PdAgSn2 [P-3m1] / r²SCAN / ΔEf: -0.21 eV atom⁻¹
Ga-doped Si (10^19.8 cm⁻³) grown at 850 °C / VASP (PBEsol with hybrid band edges) / log10 of the hole concentration in cm⁻³: 19.80 / acceptor ionization energy: 0.0431 eV / chemical-potential supersaturation: 0.205 eV